Calculated properties

Within r2SCAN with semicore states, an O atom (bonded to 2 In and 1 Ga at 1.93 to 2.17 Å) in non-crystalline In–Ga–Zn oxide with [In]:[Ga]:[Zn] = 2:2:1 (quenched, defect-free, sample ID 6) (remark: such values missed their lab check; a learned potential made the glass) is found to have a NQCC C_Q for ¹⁷O of 4.96 MHz. An O atom (bonded to 2 In, 1 Ga and 1 Zn at 1.97 to 2.21 Å) in non-crystalline In–Ga–Zn oxide with [In]:[Ga]:[Zn] = 10:1:1 (quenched, defect-free, sample ID 2) was studied in r2SCAN (remark: such values missed their lab check; a learned potential made the glass), where its NQCC C_Q for ¹⁷O equals -3.12 MHz and its EFG tensor asymmetry equals 0.81. Within r2SCAN, an O atom (bonded to 1 In, 2 Ga and 1 Zn; 2.98 Å from the defect) at an O vacancy (charge 0; the missing O was bonded to 1 In, 1 Ga and 1 Zn; nearest metals Zn at 1.7 Å, Ga at 1.7 Å, In at 2.5 Å, Ga at 2.6 Å and In at 2.9 Å) in InGaZnO₄ (amorphous) (remark: such values missed their lab check; a learned potential made the glass; includes a lasting rearrangement of the glass) is found to have a NQCC C_Q for ¹⁷O of 2.16 MHz and an EFG tensor asymmetry of 0.33. Within LAK on r2SCAN geometries, an O atom (bonded to 1 In, 2 Ga and 1 Zn; 3.21 Å from the defect) at interstitial H (charge -1; as H on metal; nearest metals Zn at 1.6 Å, Ga at 1.8 Å, Ga at 2.7 Å, Ga at 3.4 Å and Ga at 3.4 Å) in non-crystalline In–Ga–Zn oxide with [In]:[Ga]:[Zn] = 1:4:1 (remark: such values missed their lab check; a learned potential made the glass; usually not the lowest form at this charge) is found to have a NQCC C_Q for ¹⁷O of 2.66 MHz. An O atom (bonded to 1 Ga and 3 Zn; to 1 In, 1 Ga and 2 Zn without the defect; 1.94 Å from the defect) at an O vacancy holding two H (charge +2; as one H on metal and a hydroxyl; the missing O was bonded to 1 In and 3 Zn; nearest metals Zn at 1.7 Å, Zn at 2.2 Å, Zn at 2.2 Å, In at 2.5 Å and Zn at 3.0 Å) in non-crystalline In–Ga–Zn oxide with [In]:[Ga]:[Zn] = 2:1:3 was studied in LAK on r2SCAN geometries (remark: such values missed their lab check; a learned potential made the glass), where its NQCC C_Q for ¹⁷O equals 2.12 MHz. Within r2SCAN, an O atom (bonded to 4 In at 2.16 to 2.23 Å) in non-crystalline In–Ga–Zn oxide with [In]:[Ga]:[Zn] = 3:1:2 (quenched, defect-free, sample ID 6) (remark: such values missed their lab check; a learned potential made the glass) is found to have a NQCC C_Q for ¹⁷O of 2.85 MHz and an EFG tensor asymmetry of 0.66. Within r2SCAN, an O atom (bonded to 2 In, 1 Ga and 1 Zn; 2.96 Å from the defect) at an O vacancy (charge 0; the missing O was bonded to 3 In and 1 Zn; nearest metals In at 1.8 Å, In at 2.0 Å, Zn at 2.1 Å, In at 2.6 Å and Ga at 3.3 Å) in non-crystalline In–Ga–Zn oxide with [In]:[Ga]:[Zn] = 2:1:1 (remark: such values missed their lab check; a learned potential made the glass) is found to have a NQCC C_Q for ¹⁷O of -5.81 MHz and an EFG tensor asymmetry of 0.29. Within HSE06 on r2SCAN geometries, an O atom (of a hydroxyl; neighbours Ga at 2.04 Å (which has 5 O), In at 2.28 Å (5 O), In at 2.34 Å (6 O); H at 0.979 Å; 0.98 Å from the defect) at interstitial H (charge +1; as a hydroxyl; nearest metals Ga at 2.5 Å, Zn at 2.6 Å, In at 2.7 Å, In at 2.9 Å and In at 3.1 Å) in amorphous In-Ga-Zn oxide (In:Ga:Zn = 3:1:1) (remark: such values missed their lab check; a learned potential made the glass) is found to have a NQCC C_Q for ¹⁷O of -5.65 MHz and an EFG tensor asymmetry of 0.66. Within HSE06 on r2SCAN geometries, an O atom (bonded to 1 In, 1 Ga and 1 Zn at 1.83 to 2.14 Å) in non-crystalline In–Ga–Zn oxide with [In]:[Ga]:[Zn] = 1:1:4 (quenched, defect-free, sample ID 3) (remark: such values missed their lab check; a learned potential made the glass) is found to have a NQCC C_Q for ¹⁷O of 5.41 MHz. An O atom (bonded to 4 Zn; 3.31 Å from the defect) at an O vacancy (charge 0; the missing O was bonded to 1 Ga and 2 Zn; nearest metals Ga at 1.5 Å, Zn at 1.6 Å, Zn at 1.7 Å, Zn at 3.2 Å and Ga at 3.3 Å) in non-crystalline In–Ga–Zn oxide with [In]:[Ga]:[Zn] = 1:1:2 was studied in HSE06 on r2SCAN geometries (remark: such values missed their lab check; a learned potential made the glass), where its NQCC C_Q for ¹⁷O equals -1.62 MHz. Within HSE06 on r2SCAN geometries, an O atom (bonded to 3 Ga; 3.39 Å from the defect) at an O vacancy (charge 0; the missing O was bonded to 3 Ga; nearest metals Ga at 1.2 Å, Ga at 1.9 Å, Ga at 2.5 Å, Ga at 3.3 Å and Ga at 3.4 Å) in Ga₂O₃ (amorphous) (remark: such values missed their lab check; a learned potential made the glass; includes a lasting rearrangement of the glass) is found to have a NQCC C_Q for ¹⁷O of -5.94 MHz. Within r2SCAN, an O atom (bonded to 2 In and 1 Ga; 3.00 Å from the defect) at interstitial H (charge -1; as H on metal; nearest metals Ga at 1.7 Å, In at 2.0 Å, Ga at 2.7 Å, In at 3.3 Å and In at 3.3 Å) in amorphous In-Ga-O with In:Ga = 1:1 (remark: such values missed their lab check; a learned potential made the glass; usually not the lowest form at this charge) is found to have a NQCC C_Q for ¹⁷O of 3.27 MHz and an EFG tensor asymmetry of 0.10. Within HSE06 on r2SCAN geometries, an O atom (bonded to 2 In and 2 Zn at 1.95 to 2.19 Å) in non-crystalline In–Ga–Zn oxide with [In]:[Ga]:[Zn] = 3:2:1 (quenched, defect-free, sample ID 1) (remark: such values missed their lab check; a learned potential made the glass) is found to have a NQCC C_Q for ¹⁷O of 1.66 MHz. An O atom (bonded to 2 In and 1 Ga; 3.61 Å from the defect) at an O vacancy (charge +2; the missing O was bonded to 2 In and 2 Ga; nearest metals Ga at 2.0 Å, In at 2.4 Å, In at 3.0 Å, Ga at 3.1 Å and In at 3.3 Å) in amorphous In-Ga-O with In:Ga = 1:5 was studied in LAK on r2SCAN geometries (remark: such values missed their lab check; a learned potential made the glass; includes a lasting rearrangement of the glass), where its NQCC C_Q for ¹⁷O equals 5.68 MHz. Within r2SCAN, an O atom (bonded to 1 In and 2 Ga; to 1 In, 2 Ga and 1 Zn without the defect; 2.48 Å from the defect) at an O vacancy (charge 0; the missing O was bonded to 2 In and 1 Ga; nearest metals In at 2.2 Å, In at 2.3 Å, Ga at 2.9 Å, In at 3.0 Å and Zn at 3.4 Å) in non-crystalline In–Ga–Zn oxide with [In]:[Ga]:[Zn] = 2:3:1 (remark: such values missed their lab check; a learned potential made the glass; it may ionize in a larger cell) is found to have a NQCC C_Q for ¹⁷O of 3.22 MHz and an EFG tensor asymmetry of 0.46. An O atom (bonded to 3 Ga; 3.79 Å from the defect) at interstitial H (charge +1; as a hydroxyl; nearest metals Zn at 2.5 Å, Zn at 2.5 Å, Zn at 2.7 Å, Zn at 2.9 Å and Zn at 3.2 Å) in amorphous Ga-Zn oxide (Ga:Zn = 1:2) was studied in HSE06 on r2SCAN geometries (remark: such values missed their lab check; a learned potential made the glass; includes a lasting rearrangement of the glass), where its NQCC C_Q for ¹⁷O equals 4.96 MHz.